First-principles data

r²SCAN predicts that Ba2SiO2S2 in P21/m has a ΔE(VB1–VB2) of 0.16 eV.
r²SCAN predicts that Be2(BO3)Br in R-3c has a ΔE(VB1–VB2) of 0.00 eV.